First-principles data

GW (G0W0 from PBE) gives Al3NP2 in I-4m2 a theoretical smallest valence-to-conduction band gap at the same k-point of 1.743 eV.
BEEF-vdW gives C4MoW3 in Pmm2 a mean atomic volume of 10.5 Å³ per atom.
SG4 predicts that C6Hf2Mo3V in P3m1 has a mean atomic volume of 10.5 Å³ per atom.
r2SCAN+SOC predicts that Cu3Au-type Ni3Sn (uniaxial [001] strain of +1.6%, laterally clamped) has a N(E) within ~0.2 eV of E_F of 0.679 states/eV per atom, a ⟨v_F⟩ of 1.466 10⁵ m/s, a strain energy per atom of 2.636 meV atom⁻¹ and a uniaxial tensile stress (negative in compression) of 4.194 GPa.